First-principles data

1. Y2IrCu3Ga4 [P-4m2]: DFT (r2SCAN) L* 79, a* (CIELAB colour) 4, b* coordinate in CIELAB colour space 9, CIE 1976 a,b chroma 10